First-principles data

R-Nb2O5 [C2/m], -1% uniaxial strain along [001]
functional: DFT-r2SCAN
unit-cell parameter a: 12.93 Å
cell length b: 3.826 Å
c: 3.943 Å
mass density: 4.525 g/cm3
mean nearest-neighbour distance: 1.858 Å
shortest bond length from Nb to its first coordination sphere: 1.781 Å
expt.: unstrained Nb2O5 (phase not stated): density = 4.47 g/cm³

AgGa2Ti2Zn [P-6m2], 12 GPa
functional: DFT-r2SCAN
lowest q = 0 optical phonon frequency ν_opt (minus sign if imaginary): 62.31 1/cm

LaLiTe2 [R-3m]
functional: SevenNet-l3i5 (machine-learned potential)
incompressibility: 29 GPa

MgCd5Se6 [C222]
functional: DFT-r2SCAN
εs: 9.3

PrIrPt [Imma]
functional: DFT-PBEsol
maximum first-shell bond length around iridium: 2.692 Å

NaK3ZrSe4 [P-43m]
functional: DFT-PBEsol
lowest q = 0 optical phonon frequency ν_opt (minus sign if imaginary): -66.53 1/cm
relative permittivity εr (electronic contribution, averaged over directions): 2.789
static refractive index n(0) averaged over directions: 1.670
extraordinary minus ordinary refractive index: 0.000

AlBa2Mg2 [C2/m]
functional: DFT-r2SCAN
unit-cell parameter a: 7.978 Å
cell length b: 11.40 Å
c: 5.047 Å
mass density: 3.269 g/cm3
mean nearest-neighbour distance: 3.238 Å
average distance d_avg from Mg to the 3 nearest atoms: 2.952 Å

O2Si [P21/c], +1.5% (100) biaxial strain, out-of-plane dimension fixed
functional: Vashishta (force field)
average in-plane normal stress (+ tensile, − compressive): 1.067 GPa

Li2BaCaSbAs [C2/m]
functional: DFT-PBEsol
remark: doubtful: it relaxed to a cell whose proportions differ from the given one's by over 8%
longitudinal acoustic velocity (polycrystalline average): 4.299 km/s
transverse wave speed cT in a polycrystalline solid: 2.656 km/s
θD from elastic constants: 298.8 K

Ag2BaMgSr2 [I4mm]
functional: SG4
density of states within about 0.4 eV of the Fermi energy: 0.791 states/eV per atom
enthalpy of mixing ΔH_mix from the P4/mmm end members Ba3MgAg2 and Sr3MgAg2: 2.302 meV/atom

Ga2AlP2As [P-3m1], at 6 GPa
functional: MACE-MPA-0 (machine-learned potential)
lowest q = 0 optical phonon frequency ν_opt (minus sign if imaginary): 104.5 1/cm

Au4Mn [C2/m]
functional: DFT-HSE06
remark: not the ground state
volume per atom: 17.3 Å³ per atom